LDA on r²SCAN+rVV10 geometries gives a polar o-phase (Pca21) ZrO2 (111) film with 6 layers of metal ions and vacuum on both sides (P along [001], 1×2 supercell, 2 each of OH⁻ on the (+) polar surface and H⁺ on the (−) polar surface, Zr-site doping with 2 Al plus 1 O vacancy per 92 Å² supercell, Al in cation layer 1 counted from the (−) surface) (remark: not checked against measurements; includes a lasting rearrangement of the host; sensitive to the arrangement of H) a doping-induced change in the vacuum level difference (positive polar surface minus negative polar surface) of -0.13 eV.